Calculated properties

| Compound | Symmetry | System | experiment | Method | Remark | Theoretical Eg (direct) [eV] |
|---|---|---|---|---|---|---|
| Bi3SbTe6 | Cm | ultrathin sheet, 2-layer | - | HSE06@PBE | - | 0.798 |
| WSTe | P-3m1 | - | - | GLLB-SC | - | 1.625 |
| Zn2MgS3 | Cc | - | - | PBE0@PBE | - | 4.615 |
| HfZrO4 | P21 | (100) surface, 5.1 Å film | - | GGA-PBE | - | 3.517 |
| ordered Ge0.5Si0.5O2(001) | P2_1 | film thickness 21.1 Å | - | r²SCAN | - | 3.499 |
| alpha-arsenic telluride | - | - | band gap 1.0 eV (298 K) | r2SCAN+D3(BJ) | - | 0.647 |
| Al2AsSb | R3m | (11-20) surface, 10.5 Å film | - | optB88-vdW | - | 1.086 |
| GaNbC2 | P63mc | (10-10) surface, 8.9 Å film | - | GGA-PBE | doubtful: the gap is so narrow that the bands may be crossed or inverted | 0.100 |